First-principles data

## ordered ZnSe0.25S0.75 (P-43m, no. 215), Ir-for-Zn substitution, an ordered alloy
DD-RSH-CAM results
shortest Ir–S separation, defect charge +2: 2.23 Å
magnitude of the Ir displacement from its lattice site for defect charge +2: 0.14 Å
shortest Ir–S separation, defect charge +1: 2.29 Å
magnitude of the Ir displacement from its lattice site for defect charge +1: 0.09 Å
shortest Ir–S separation, defect charge 0: 2.36 Å
magnitude of the Ir displacement from its lattice site for defect charge 0: 0.04 Å